## an O vacancy with 2 Al in place of 2 Hf beside it near the interface of amorphous HfO2 on amorphous In2O3, 0.0 Å into the amorphous HfO2 from interface 1
TASK results
remark: one site in one model; shallow levels aren't counted; the defect moves or rebonds away from this site; a nearby site is lower; a lower state of another sort isn't counted
stable charge state at the a-In2O3 VBM: 2 e
stable charge q with the Fermi energy at the amorphous In2O3 conduction-band edge: 0.00 e